First-principles data

HSE06 predicts that AlB2-type magnesium diboride (P6/mmm) (remark: without LO-TO splitting) has a top zone-centre optical mode of 734 cm-1. PBEsol predicts that RuNiSi2 (P4mm) (remark: without LO-TO splitting) has a top zone-centre optical mode of 411 cm-1. PET-OMAD-S (machine-learned potential) gives monoclinic CaAsN (P2₁/m) (remark: without LO-TO splitting) a top zone-centre optical mode of 746 cm-1. PBEsol predicts that trigonal Ba₃FeNb₂O₉ (P3̄m1) (remark: without LO-TO splitting) has a top zone-centre optical mode of 735 cm-1.